First-principles data

LDA gives a (11-20)-oriented Cd2Zn3S3Se2 surface in R3m (t_film = 8.0 Å) (remark: doubtful: it includes the strain energy of another functional's geometry) a surface energy σ of 0.45 J/m². MACE-MPA-0 (machine-learned potential) predicts that a (11-20)-oriented hcp Ni surface (t_film = 4.9 Å) has a surface energy σ of 2.61 J/m². Experimentally, Ni (Fm-3m) has a mean surface energy of 2.28 J/m² (solid-vapor surface). HSE06 gives the (100) surface of MnGaGe in I4/mmm (7.8 Å film) (remark: doubtful: it includes the strain energy of another functional's geometry) a surface energy σ of 0.81 J/m². r²SCAN predicts that a (1 1 0)-oriented FeCo6Ni2 surface in Immm (t_film = 9.3 Å) has a surface energy σ of 2.62 J/m². HSE06 predicts that a (1 1 0)-oriented Sc5ZrAu4 surface in P4/mmm (t_film = 4.7 Å) (remark: doubtful: it includes the strain energy of another functional's geometry) has a surface energy σ of 1.18 J/m². rMS-RPBEl gives the (100) surface of ScPtPdZn in I-4m2 (8.2 Å film) (remark: doubtful: it includes the strain energy of another functional's geometry) a surface energy σ of 1.54 J/m². MEAM (force field) predicts that the (110) surface of CoNi2 in C2/c (10.6 Å film) has a surface energy σ of 2.12 J/m². r²SCAN gives the (11-20) surface of SrPtSb in P-6m2 (4.5 Å film) a surface energy σ of 0.75 J/m². PET-OMAD-S (machine-learned potential) gives the (110) surface of TiNb in I4/mmm (14.7 Å film) a surface energy σ of 1.97 J/m². r²SCAN gives a (0 1 0)-oriented Cd4HgS3Te2 surface in Cm (t_film = 6.5 Å) a surface energy σ of 0.34 J/m². r²SCAN predicts that a (1 0 0)-oriented HfMoO4 surface in Cmmm (t_film = 13.4 Å) has a surface energy σ of 1.19 J/m². r²SCAN predicts that a (0 0 1)-oriented Na2IrO4 surface in C2/m (t_film = 5.2 Å) has a surface energy σ of 0.42 J/m². MACE-MPA-0 (machine-learned potential) gives a (1 0 0)-oriented YBiSe surface in P4/nmm (t_film = 8.4 Å) a surface energy σ of 0.34 J/m². PBEsol gives a (1 0 1)-oriented ordered CoGe0.2Si0.8 surface in P4/m (t_film = 9.7 Å) a surface energy σ of 1.67 J/m². PBEsol predicts that the (101) surface of Sc4Zr5 in I4/mmm (8.1 Å film) has a surface energy σ of 1.62 J/m². PET-OMAD-S (machine-learned potential) gives a (1 1 0)-oriented Sc5PdGa4 surface in P4/mmm (t_film = 7.0 Å) a surface energy σ of 1.30 J/m².